Calculated properties

formula; case; method; remark; log10 of the relative uptake rate on W(110) versus SiO2 at 150 °C; log10 of the relative uptake rate on W(110) versus SiO2 at 250 °C; log10 of the relative uptake rate on W(110) versus SiO2 at 350 °C
pristine W(110) compared to a-SiO2 with a surface OH density of 4.1 per nm²; "initial uptake of HfCl4 after the inhibitor bis(dimethylamino)dimethylsilane (100 Pa; a layer with a one-molecule gap in each cell wherever it stays), partial pressure of the precursor: 10 Pa"; transition-state theory on optB88-vdW//r2SCAN+rVV10 (no better than guessing on published processes); "r2SCAN+rVV10 missed its lab check on sticking probabilities; first steps on ideal surfaces, not a film's selectivity; one patch of a glass that a learned potential made; the slab has a lower form; this approach missed its lab check on selectivity; uptake on SiO2 may be too high; uptake on W(110) may be too high"; 0.1; 0.5; 1.0